Hf2Ir2Au (space group #127) by r2SCAN => Ir-site Vzz 9.07 ×10²¹ V/m², EFG asymmetry parameter η at the Ir site 0.37
Ca3MgO4 (space group #65), vanadium-on-Mg substitution by r2SCAN with HSE06 band edges (remark: Its formation energy is below zero at every Fermi level, so either the crystal takes up this defect in bulk, or a competing phase that would limit it isn't listed) => triple donor level (2+/3+) above Ev 1.43 eV, triple donor level (2+/3+) below Ec 4.18 eV, double donor level (+/2+) above Ev 2.28 eV, double donor level (+/2+) below Ec 3.33 eV, donor level (0/+) above Ev 3.20 eV, donor level (0/+) below Ec 2.41 eV